Within HSE06 on r²SCAN geometries, an O atom (bonded to 1 In, 1 Ga and 1 Zn; 3.94 Å from the defect) at interstitial H (charge +1; as a hydroxyl; nearest metals Ga at 2.4 Å, Ga at 2.5 Å, Zn at 2.9 Å, In at 3.1 Å and Ga at 3.2 Å) in amorphous In-Ga-Zn oxide (In:Ga:Zn = 1:2:1) (remark: such values missed their lab check; a learned potential made the glass; the sign means little, as η is near 1) is found to have a ¹⁷O quadrupole coupling C_Q (eQV_zz/h) of 5.58 MHz.
Within r²SCAN+rVV10, a single Al adatom on Cu(111) with both in-plane lattice constants reduced by 1.5% is found to have a shortest distance to an Cu atom at the most stable adsorption site of 2.41 Å, an adatom z coordinate at its ground-state site, with the clean surface's topmost atom at z = 0 of 1.90 Å, a Bader charge at the lowest-energy site of 0.89 e, an absolute Hirshfeld spin moment of the adatom at its most stable site of 0.00 μ_B and an E_hcp − E_fcc of 0.028 eV.
Within TASK, the oxygen-vacancy–hydrogen complex near the interface of Al2O3-capped GaN(0001) (Ga-face (0001) GaN/a-Al2O3 interface 1, 4.8 Å into the Al2O3) (remark: one site in one model; the passivant doesn't stay bonded at the defect; includes a wider rearrangement of the stack; the same calculation in HSE06 missed its lab check) is found to have a +3/+1 CTL relative to the GaN VBM of 1.40 eV.
Within G0W0@ωB97X-D3(BJ)//ωB97X-D3(BJ), gaseous AlHBr (name: bromohydridoaluminium) (remark: not checked against measurements) is found to have a negative of the energy of occupied level 1 relative to vacuum, counted from the highest, degenerate levels grouped of 8.5 eV, a negative of the energy of occupied level 2 relative to vacuum, counted from the highest, degenerate levels grouped of 11.1 eV, a negative of the energy of occupied level 3 relative to vacuum, counted from the highest, degenerate levels grouped of 11.2 eV, a negative of the energy of occupied level 4 relative to vacuum, counted from the highest, degenerate levels grouped of 11.8 eV, a negative of the energy of occupied level 5 relative to vacuum, counted from the highest, degenerate levels grouped of 12.3 eV and a negative of the energy of occupied level 6 relative to vacuum, counted from the highest, degenerate levels grouped of 14.0 eV.
An O atom (bonded to C; 3.7 Å above the adsorbate-free surface's top heavy atom) of intact adsorbed Mo(CO)6 on bare monoclinic HfO2(001) (coverage 0.95 per nm²) was studied in r²SCAN on r²SCAN+rVV10 geometries (remark: the surface is metastable, as it has a lower form; a bond of the surface opens), where its ground-state QTAIM charge of O equals -1.12 e, its q_Bader(O) with the core hole (hole charge included) equals -0.67 e and its increase in the adsorbate's Bader electron population with the core hole (an overestimate of the charge transfer) equals 0.14.
Within binary-encounter-Bethe (BEB) theory on G0W0 levels//ωB97X-D3(BJ), gaseous GaCl2(NSi2H6) (name: dichloro(disilylamido)gallium) (remark: not checked against measurements) is found to have an electron-impact total ionization cross section (TICS) at 100 eV of 18.6 Å², an electron-impact total ionization cross section (TICS) at 200 eV of 14.6 Å², an electron-impact total ionization cross section (TICS) at 500 eV of 8.61 Å² and an electron-impact total ionization cross section (TICS) at 1000 eV of 5.28 Å².
Zinc atoms randomly occupying molybdenum lattice sites in molybdenum (Mo) (Im-3m) (concentration of 3.0 per 100 host sites, no thermal vibrations, isotropic average) was studied in LDA + Kubo-Greenwood on PBEsol geometries, where its residual electrical resistivity equals 19.1 micro-ohm cm and its ρ_res/c (c = defect concentration) equals 6.4 μΩ cm per % of sites.
Rh on Nb's site in NbAl3 (I4/mmm) was studied in r²SCAN (remark: not checked against measurements), where its dissolution energy of Rh with elemental bulk Rh and Nb as reference states equals 0.26 eV.
Within PBEsol on r²SCAN+rVV10 geometries, a shorted FeCAP made of (001)-oriented Pca21 ZrO2 and Pd(111) electrodes (8 cation layers thick, fcc Pd strained to match the film, abrupt interfaces, single domain, polarization referenced to cubic fluorite) (remark: the same calculation in HSE06 missed its lab check; the electrode is strained by up to 5.9%) is found to have a φBn at the interface where P points from the electrode into the film of 1.87 eV, an electron Schottky barrier height with polarization pointing toward the interface of 2.52 eV, a depth of the valence-band maximum below the electrode Fermi level (P away from the interface) of 1.96 eV and a hole barrier height for polarization directed toward the interface of 1.31 eV.
the transition state of the gas-phase protolysis SiH(CH3)3 + HBr → SiHBr(CH3)2 + CH4 (singlet path) was studied in ωB97X-D3(BJ), where its absolute frequency of the imaginary mode equals 326 cm^-1, its Si–H distance for the extra bond between the two reactants equals 1.84 Å, its Si-H MBO (additional reactant–reactant bond) equals 0.18 and its total Hirshfeld charge of the reactant 1 fragment equals 0.36 e.
An O atom (bonded to 2 Ga and 2 Zn; 2.77 Å from the defect) at an O vacancy with one H 4.0 Å away (charge -1; as H on metal; the missing O was bonded to 2 Ga and 2 Zn; the metals nearest to the vacant site are Ga at 1.3 Å, Zn at 1.8 Å, Zn at 2.1 Å, Zn at 3.2 Å and Zn at 3.4 Å) in amorphous gallium-zinc oxide (1:1 Ga:Zn) was studied in LAK on r²SCAN geometries (remark: such values missed their lab check; a learned potential made the glass; metals trap two of the electrons), where its ¹⁷O quadrupole coupling C_Q (eQV_zz/h) equals -3.04 MHz.
Within HSE06 + transition-state theory with r²SCAN prefactors, H interstitial in amorphous In-Si-O (In:Si = 5:1) (independent structural model 4 with 155 atoms) (remark: a learned potential made the glass; the activation energy is too high, to judge by measurements on In-Ga-Zn oxides) is found to have an Ea from an Arrhenius fit of the defect diffusivity over 100–400 °C, charge state +1 of 1.36 eV and a log D0 (base 10, D0 in cm²/s) from the Arrhenius relation D = D0 exp(-Ea/kT), q = +1, 100 to 400 °C of -1.0.
Within RPBE ΔSCF on r²SCAN+rVV10 geometries, a C atom (in C5H13O2Si; bonded to 2 H and 2 C) of reacted Si(nPr)(OMe)3 (split into C5H13O2Si (on W) and CH3O (on W)) on clean (110) surface of tungsten (0.67 nm⁻² coverage) (remark: its lab check passed, but had no case like this; other products may be lower; a charge-transfer final state, so the main line may lie higher) is found to have a BE(C 1s) relative to the Fermi edge with single-line experimental calibration of 285.02 eV.
water attack on the Si-O bond of Si(CF3)(OH)2-OSiH3 that cleaves it with H3PO4 assistance, in aqueous solution (cluster model of a low-k dielectric or silane monolayer) (associative pathway, 3 additional explicit waters, etchant concentration 1 mol/L) was studied in ωB97M-V/SMD//B3LYP-D4 (remark: this method missed its lab check; the change with temperature is unreliable), where its ΔG‡ at 80 °C (maximum rise in G from the reactants or any prior minimum) equals 67.2 kJ mol⁻¹, its decadic logarithm of the Eyring–Polanyi rate per bond in s⁻¹ at 80 °C with etchant at 1 mol dm⁻³ equals 2.9, its ΔG‡ at 160 °C (maximum rise in G from the reactants or any prior minimum) equals 87.2 kJ mol⁻¹ and its decadic logarithm of the Eyring–Polanyi rate per bond in s⁻¹ at 160 °C with etchant at 1 mol dm⁻³ equals 2.4.
Within LAK ΔSCF on r²SCAN geometries, an O atom (of a hydroxyl; neighbours Ga at 1.96 Å (which has 5 O), In at 2.13 Å (6 O); H at 0.989 Å; 0.99 Å from the defect) at interstitial H (charge +1; as a hydroxyl; nearest metals Ga at 2.5 Å, Ga at 2.6 Å, In at 2.7 Å, Ga at 3.2 Å and Ga at 3.4 Å) in amorphous In-Ga oxide (In:Ga = 1:5) (remark: a learned potential made the glass; includes a lasting rearrangement of the glass; without the cell's charged background, about 0.2 eV higher per unit of positive charge) is found to have an O 1s chemical shift in binding energy, referenced to the average of all O sites in the defect-free film of 0.61 eV.
gaseous Te(NEt2)(OH)⁻ (doublet, anion of: (diethylamido)(hydroxo)tellurium) was studied in ωB97X-D3(BJ), where its Te–N distance equals 2.196 Å, its Te–O distance equals 2.179 Å and its N–Te–O interatomic angle equals 154 deg.
gaseous BMe2(OiPr) (name: isopropoxydimethylborane) was studied in G0W0@ωB97X-D3(BJ)//ωB97X-D3(BJ) (remark: not checked against measurements), where its negative of the energy of occupied level 13 relative to vacuum, counted from the highest, degenerate levels grouped equals 22.0 eV, its negative of the energy of occupied level 14 relative to vacuum, counted from the highest, degenerate levels grouped equals 22.7 eV, its negative of the energy of occupied level 15 relative to vacuum, counted from the highest, degenerate levels grouped equals 24.9 eV and its negative of the energy of occupied level 16 relative to vacuum, counted from the highest, degenerate levels grouped equals 31.4 eV.
Within RPBE, diffusion of Ag along the Σ11 (113)[1-10] symmetric tilt GB in fcc Rh (remark: the same calculation in r2SCAN missed its lab check) is found to have an E_seg relative to the most stable bulk Rh site (negative = bound) of -0.34 eV.
Zr on Al's site in Ga3AlP4 (P-43m) (an ordered alloy) was studied in DD-RSH-CAM (remark: this method missed its lab check on levels), where its ZPL for capture of a valence-band hole (initial charge state 0) equals 1.53 eV, its reorganisation energy λ for hole capture by a centre of charge 0 equals 0.11 eV, its luminescence band maximum for radiative capture of a hole by the defect with charge 0 equals 1.42 eV and its emission FWHM at 300 K for hole capture in charge state 0 equals 0.18 eV.
Within rev-vdW-DF2//r²SCAN+rVV10, the etch step (*Ge)Ge(OH)3 + H(g) → *Ge• + GeH(OH)3(g) (H• breaking the last Ge-Ge back bond) on Ge(111) with one H bonded to every outermost Ge atom (1.25 nm² supercell) (remark: r2SCAN+rVV10 missed its lab check on barriers; no saddle was found; semilocal DFT tends to lower or remove radicals' barriers) is found to have an effective barrier including desorption, defined as the largest rise from any state to a later state of 0.30 eV.
Within r²SCAN on r²SCAN+rVV10 geometries, a surface Zn atom (bonded to 3 O, and to Cl of the adsorbate; 1.6 Å below the adsorbate-free surface's top heavy atom) beside reacted SiMe3Cl (split into C3H10OSi (with OH from the slab, with no bond to the surface) and Cl (on Zn)) on hydroxylated wurtzite ZnO(10-10), with 3.0 terminal OH, 3.0 bridging OH and 3.0 H2O per nm² (coverage 0.75 per nm²) (remark: other products may be lower) is found to have a ground-state QTAIM charge of Zn of 1.25 e and a q_Bader(Zn) with the core hole (hole charge included) of 1.83 e.
a 3-atom Zn cluster on Ti(0001) (lowest form found, unreacted with the surface) was studied in RPBE (remark: the same calculation in r2SCAN+rVV10 missed its lab check; the slab's magnetism may be an artefact), where its island binding energy per atom with respect to well-separated adatoms (> 0 if bound) equals 0.05 eV, its ΔE for detaching one adatom to infinite separation on the surface equals 0.09 eV, its formation energy per metal atom (reference: bulk metal) equals -0.49 eV and its Eb/n relative to isolated gas-phase atoms (positive = bound) equals 1.23 eV.
the gas-phase oxidative addition IrCp + H2O → IrHCp(OH) was studied in transition-state theory with Eckart tunneling on ωB97M-V//ωB97X-D3(BJ) (remark: this method missed its lab check on rates; needs a change of spin, so may be far slower; another path, which needs no crossing of spins, may set the rate; overstated, as the saddle lies below the reactants; may be far slower at low pressure; strong spin-orbit coupling is left out), where its log₁₀ reaction probability per collision (100 °C, singlet surface, high-pressure limit) equals 0.0, its log₁₀ reaction probability per collision (200 °C, singlet surface, high-pressure limit) equals -0.3, its log₁₀ reaction probability per collision (300 °C, singlet surface, high-pressure limit) equals -0.8 and its log₁₀ reaction probability per collision (400 °C, singlet surface, high-pressure limit) equals -1.4.
Within r²SCAN molecular dynamics, a PKA on the Si sublattice of silicon carbide (SiC) (P6_3mc) (4H, one of the inequivalent sites, 4 bonds to C, 192-atom cell, T = 0 K, recoil ~3° off [000-1], 68° off the vector to a bonded neighbor, impact parameter b = 0.2 Å for C lying 3.1 Å ahead, E_PKA = 42.8 eV, single run) is found to have a PKA displacement at t = 37.72 fs of 1.87 Å, a PKA displacement at t = 54.44 fs of 1.05 Å, a PKA displacement at t = 81.97 fs of 0.19 Å, a PKA displacement at t = 122.39 fs of 0.24 Å, a PKA displacement at t = 185.06 fs of 0.14 Å and a PKA displacement at t = 275.85 fs of 0.28 Å.
a parallel bilayer of Sb2Te3 in AbCaB CaBcA stacking (sites lettered from the bottom, anions in capitals) was studied in HSE06 on r²SCAN+rVV10 geometries (remark: not checked against measurements), where its valence-band maximum (VBM) energy referenced to the upper vacuum level, at a fraction 0.04 of the path from Γ to K equals -4.945 eV, its VBM weight on layer 1 from the bottom equals 50 %, its VBM weight on layer 2 from the bottom equals 50 %, its conduction band edge at Γ with respect to the vacuum level above the slab equals -4.196 eV, its CBM weight on layer 1 from the bottom equals 50 % and its CBM weight on layer 2 from the bottom equals 50 %.
one O atom on free-standing graphene with a single C vacancy whose 3 rim atoms are replaced by N was studied in RPBE-D3(0) on r²SCAN+rVV10 geometries (remark: r2SCAN+rVV10 missed the one such barrier measured; bonds of the sheet break open; partly strain, at r2SCAN+rVV10's lattice constant), where its energy barrier from its landing spot through the sheet to the opposite side equals 2.44 eV, its energy of the penetration transition state with respect to the isolated atom equals -0.52 eV, its energy at the through-sheet transition state with respect to half an O2 molecule equals 2.36 eV and its energy at the highest point of the path through the sheet, relative to an adatom on the pristine sheet equals 1.30 eV.
Within PBE0-D3(BJ) on r²SCAN+rVV10 geometries, one triplet O2 molecule in non-crystalline Al2O3 (deepest energy well in a single cell, centered 2.36 Å from the closest atom of the undisturbed matrix, with a closest contact of 2.37 Å between O and Al) (remark: not checked against measurements; a learned potential made the glass; the search can miss sites where the gas takes an electron or reacts) is found to have a ΔE_sol (free gas → dissolved state, negative if exothermic) of 0.68 eV.
Vanadium (V, which isn't a vacancy) on Ti's site in tetragonal SrTiO3 (I4/mcm) (charge -1, spin 1, about C1 symmetry, nucleus: O with 1 Ti at 1.93 Å, 1 V at 1.96 Å and 4 Sr at 2.68 to 2.81 Å, 1.96 Å from the atom with the most spin) was studied in HSE (remark: some of the distortion may be the host's own), where its p contribution to the site's PAW-sphere spin magnetisation equals -0.007 electrons.
interstitial oxygen in amorphous indium gallium zinc oxide (In:Ga:Zn = 2:1:2) (at a site where it rests at charge 0 as a peroxide ion, with O bonded to Zn at 1.99 Å, Zn at 2.05 Å, and O bonded to Ga at 2.10 Å, In at 2.24 Å, Zn at 2.25 Å) was studied in r²SCAN (remark: a learned potential made the glass; not checked against measurements, and a related check on crystals missed; a single hole may be bound too weakly; one site in one model), where its Ec − ε(-/2-) equals 0.81 eV and its ε(-/2-) − Ev equals 0.30 eV.
The band of the Si-Si stretch of SiH2 bonded to two Si (mixed with the Si-Si stretch of SiH3 bonded to Si; one mode per cell) at the reacting site after the step Si2H6(g) → Si2H5* + H* (at an adatom and the nearest rest atom (bare Si and bare Si)) on clean Si(111)-2×2 with adatoms (1.5 nm² cell) was studied in GGA-PBEsol (remark: not checked against measurements; the product may have lower forms; rough, from few k-points), where its infrared band strength per cell, summed over the two in-plane axes equals 10 km/mol.
The reaction O-H* + SiH3Cl → O-SiH3* + HCl (first ligand exchange) on (101) surface of α-cristobalite SiO2 with 4.9 Q³ silanols per nm² (cell area 1.63 nm²) was studied in RPBE//r²SCAN+rVV10 (remark: not checked against measurements), where its energy of adsorption of the unreacted species (exothermic taken as negative) equals 0.07 eV, its reaction energy from separated reactants to separated products equals 0.08 eV, its energy of the separated products relative to the separated reactants for the best site identified equals 0.09 eV, its energy change on going from infinitely separated reactants to surface-bound products, before any desorb equals 0.21 eV and its ΔE_des (gaseous product) equals -0.13 eV.
Within HSE, V_N defect in the interface region of HfO2 on GaN(0001) (1.5 Å into the GaN from interface 1, the Ga face, (0001), of GaN against HfO2, at a site bonded to 4 Ga, Fermi level at the VBM of GaN, against N2 molecules) (remark: one site in one model; the defect moves or rebonds away from this site; includes a wider rearrangement of the stack; not checked against measurements) is found to have a formation energy (q = +2) of -2.28 eV and a formation energy (q = +1) of -0.82 eV.